Computed values

When orthorhombic Mg2HgS3 [Cmc21] (temperature: 300) is calculated with r2SCAN+rVV10, the lattice thermal conductivity in its best direction at 300 K by the Boltzmann equation in r2SCAN is 2.88 W/(m K), the mean lattice thermal conductivity with one isotope of each element at 300 K by the Boltzmann equation in r2SCAN is 2.29 W/(m K), the share of the heat-carrying phonons' scattering that is by four-phonon collisions at 300 K by the Boltzmann equation in r2SCAN is 24.4 %, the free path beyond which half of the heat is carried at 300 K by the Boltzmann equation in r2SCAN is 11.8 nm, the lattice thermal conductivity along a at 300 K by the Boltzmann equation in r2SCAN is 2.00 W/(m K) and the lattice thermal conductivity along b at 300 K by the Boltzmann equation in r2SCAN is 1.88 W/(m K). When tetragonal CuBe2GaTe4 [I-4] (temperature: 300) is calculated with Boltzmann equation in r2SCAN, the mean lattice thermal conductivity at 300 K by the Boltzmann equation in r2SCAN is 17.75 W/(m K), the lattice thermal conductivity in r2SCAN at 300 K in the worst direction is 16.9 W/(m K), the ratio of the best direction's lattice thermal conductivity to the worst's at 300 K by the Boltzmann equation in r2SCAN is 1.07, the mean width of the phonons, as a share of their frequency, at 300 K by the Boltzmann equation in r2SCAN is 0.70 % and the share of the lattice thermal conductivity that is tunnelling between modes at 300 K by the Boltzmann equation in r2SCAN is 0.29 %. We ran r2SCAN meta-GGA on orthorhombic ScPdP [Pnma] and found that its volume is 16 Å³ per atom. We ran r2SCAN meta-GGA on the (103) face of tetragonal Sc2Ni3P4 [P-4m2] (spin polarisation off) and found that its surface energy is 1.2 J/m². We ran HSE06 hybrid DFT on Al2VO5 [Cmcm] and found that its calculated least direct gap is 2.25 eV. We ran the Boltzmann equation for a metal (on r2SCAN's electron-phonon coupling, with PBEsol's spin-orbit correction) on rhombohedral Hf3Al4C6 [R-3m] and found that its mean free path of electrons at 300 K in r2SCAN, with any correction for spin-orbit coupling is 11.6 nm, its phonon-limited resistivity at 300 K in r2SCAN, with any correction for spin-orbit coupling is 34.45 μΩ cm, its resistivity at 300 K of a square wire 8 nm wide in r2SCAN, with any correction for spin-orbit coupling is 45.5 μΩ cm, its Drude lifetime of the electrons at 300 K in r2SCAN, with any correction for spin-orbit coupling is 20.7 fs, its ratio of the highest to the lowest resistivity by direction is 13.35 and its phonon-limited resistivity at 300 K along the best direction is 23.83 μΩ cm. When the (012) surface of MgSiSbP [I212121] is calculated with r2SCAN meta-GGA, the surface energy is 0.7 J/m². We ran r2SCAN+rVV10 on the (101) face of orthorhombic LaCrSe3 [Pnma] and found that its surface energy is 0.8 J/m². When the (0001) face of trigonal InSb2Te [P-3m1] is calculated with r2SCAN+rVV10, the surface energy is 0.1 J/m². When monoclinic KV(HPO4)(PO4) [Pc] is calculated with r2SCAN+U (remark: without scattering by spins), the lattice thermal conductivity along a at 300 K by the Boltzmann equation in r2SCAN+U is 1.44 W/(m K), the lattice thermal conductivity along b at 300 K by the Boltzmann equation in r2SCAN+U is 0.77 W/(m K), the lattice thermal conductivity along c at 300 K by the Boltzmann equation in r2SCAN+U is 0.93 W/(m K), the lattice thermal conductivity in its best direction at 300 K by the Boltzmann equation in r2SCAN+U is 1.48 W/(m K) and the mean lattice thermal conductivity with one isotope of each element at 300 K by the Boltzmann equation in r2SCAN+U is 1.06 W/(m K). When the (121) face of orthorhombic GdTiO3 [Pnma] is calculated with r2SCAN+rVV10, the surface energy is 1.6 J/m². When orthorhombic BaCuV2O7 [Pnma] is calculated with r2SCAN+U, the calculated Kane energy of the transition across the least direct gap is 0.00 eV, the calculated height of the onset of absorption above the band gap is 0.39 eV, the birefringence at 589 nm is 0.130 and the refractive index at 589 nm is 2.29. We ran r2SCAN+rVV10 on orthorhombic Sb3AsS6 [Pmn21] and found that its net moment is 0.0 μB per atom. We ran r2SCAN+rVV10 on the (210) face of orthorhombic Ag2Se [Pnma] and found that its ionization potential is 5.2 eV. When cubic ordered Ga0.75Al0.25Sb [P-43m] is calculated with HSE06 hybrid DFT, the volume is 29 Å³ per atom. When the (150) face of orthorhombic CeRh2Si [Cmcm] is calculated with r2SCAN meta-GGA, the work function is 3.8 eV.